First-principles data

compound; space group; case; method; remark; result
cubic Ir (iridium); Fm-3m; vacancy-mediated Ag diffusion, replacing iridium, with an iridium-site vacancy as its partner; r²SCAN; -; "QB(Ag, TS) from Bader charge analysis 0.20 e; magnetic moment of Ag at the transition state 0.0 μB; transition-state relaxation volume 0.6 Å3; closest Ag-Ir contact in the saddle-point configuration 2.71 angstrom"
iPrOH adsorbed on dried amorphous SiO2, with strained, exposed Si and 1.4 free OH per nm²; -; intact molecule, surface coverage 0.69 nm^-2; ωB97M-V//r²SCAN+rVV10; "the same calculation in r2SCAN+rVV10 missed its lab check; one small patch, and a learned potential made the glass; the surface is metastable, as it has a lower form; at best metastable, as a reacted form is lower in r2SCAN+rVV10"; Ead (negative values indicate attraction to the surface) -1.49 eV
a-InGaZnO4; -; "In atom (bonded to 5 O and 1 H; to 6 O without the defect; 2.06 Å from the defect) (the higher in coupling of 2 such) at an O vacancy holding two H (charge 0; as two H on metals; the missing O was bonded to 3 In and 1 Ga; nearest metals Ga at 1.7 Å, In at 2.1 Å, In at 2.3 Å, In at 2.6 Å and Zn at 3.4 Å)"; LAK on r²SCAN geometries; "such values missed their lab check, which had only other elements; a learned potential made the glass; the sign means little, as η is near 1"; indium-115 quadrupolar coupling C_Q 107 MHz
monoclinic ZrO2; P21/c; Rh on Zr's site, net spin 1 μB at charge -4 and 0 μB at charge -5, in a metastable form at charge -5; r²SCAN; "one charge is never the lowest (negative U); it has rearranged away from the named sites; one vibration describes it poorly; one charge would lose its carrier to a band; from an extrapolated curve; such barriers missed their lab check, and real ones can be far lower"; non-radiative electron-capture barrier by Marcus theory, starting from charge state -4 0.43 eV
Mo; Im-3m; interstitial He at the 1/2⟨111⟩ screw dislocation, Burgers vector 1/2⟨111⟩, line along ⟨111⟩, one defect per 8.1 Å of line; RPBE on PBEsol geometries; the same calculation in r2SCAN missed its lab check in other metals; defect–dislocation interaction energy, with attraction counted as positive 1.16 eV
reaction [Al(H2O)6]³⁺ + C6H5O3⁻ ⇌ [Al(C6H5O3)(H2O)4]²⁺ + 2 H2O in aqueous solution; -; ligand, in any protonation state: maltolate; ωB97M-V/C-PCM//B3LYP-D4 with no outer waters; the same calculation in ωB97M-V/SMD missed its lab check; log10 of the complex formation constant at 25 °C 34.8
rock-salt magnesium monoxide; -; Rh incorporated on the Mg sublattice, best-case growth conditions for incorporation, μ_Rh = 0 eV and μ_Mg = -4.43 eV with the elemental standard states as zero; r²SCAN with HSE06 band edges; not checked against measurements; "charge-state +2 formation energy (EF at the VB maximum) -3.31 eV; charge-state +1 formation energy (EF at the VB maximum) -2.40 eV; charge-state 0 formation energy (EF at the VB maximum) 1.46 eV; charge-state -1 formation energy (EF at the VB maximum) 6.02 eV; charge-state -2 formation energy (EF at the VB maximum) 13.28 eV; energy of defect formation with the Fermi level at the gap centre 0.87 eV"
β-Si3N4(0001) with 6.0 OH and 6.0 NH per nm²; -; "reaction O-H* + HfCl4 → O-HfCl3* + HCl at a full inhibitor layer of (dimethylamino)trimethylsilane (bound by SiMe3(NMe2) + H* → SiC3H9* + C2H7N; 2.0 per nm²), 1.50 nm² cell"; r²SCAN+rVV10; "not checked against measurements; from a constrained structure, not a true saddle; the slab has a lower form"; "TS energy relative to separated reactants 0.81 eV; ΔE‡ (from the adsorbed state) 1.16 eV; transition-state destabilization by the inhibitor (positive if raised), inhibited minus uninhibited surface at their respective best sites 0.71 eV"